DFT results

Cd3Zn3Se5Te (P3m1), +1.6% biaxial strain in the (0001) plane, other dimensions held | WC | average electron effective mass 0.07 m₀
Si2H2Cl4 (P21/c) | rVV10 (remark: doubtful) | average electron effective mass 1.77 m₀
Mg2In2O5 (P63/mmc) | vdW-DF2 | average electron effective mass 0.25 m₀
Li3MoO3H3 (R3) | TASK (remark: doubtful) | average electron effective mass 4.05 m₀